Calculated properties

crystal	symmetry	functional	N(EF) [per eV per atom]
Y8MgAg2	C2/m	r²SCAN	0.70
CuNiSiSr	P-3m1, No. 164	r²SCAN	0.38